| Compound | Method | Remark | Energy change of the surface reaction, each species adsorbed on its own [eV] |
|---|---|---|---|
| the reaction HfI4* → HfI3* + I* on Si-terminated HfSi(210) (axes b < c < a) | rev-vdW-DF2 | this method puts whole depositions too far uphill | 0.05 |
| Al(CH₃)₃* + CuI* → Al(CH₃)₃I* + Cu* on Al/Cu-terminated θ-CuAl₂(101) | RPBE//rev-vdW-DF2 | this method puts whole depositions too far uphill | 0.06 |